1. Si(100)-(2×1), with one F on each dimer atom, etch step (*Si)SiF3 + H(g) → *Si• + SiHF3(g) (H• breaking the last Si-Si back bond; once the site has reacted with 2 F2), 1.18 nm² cell: HSE06-D3(BJ)//r2SCAN+rVV10 with a CCSD(T) cluster correction (remark: not checked against measurements) pre-reaction adsorption energy, negative for a bound state -0.01 eV, overall reaction energy, separated reactants to separated products -1.80 eV, ΔE_rxn (separated reactants → adsorbed products, before desorption) -2.21 eV, E_des(product) 0.41 eV
2. α-cristobalite SiO2(101) with 4.9 single silanols per nm², reaction O-H* + TiF4 → O-TiF3* + HF (first ligand exchange), 1.63 nm² cell: rev-vdW-DF2//r2SCAN+rVV10 (remark: not checked against measurements) adsorption energy prior to reaction (negative values indicate binding) -0.78 eV, overall reaction energy ΔE (isolated reactants → isolated products) 0.06 eV, reaction energy at the best site found, after byproduct desorption and relative to the separated reactants -0.03 eV, energy of the adsorbed products relative to the separated reactants, prior to desorption -0.59 eV, ΔE_des (gaseous product) 0.64 eV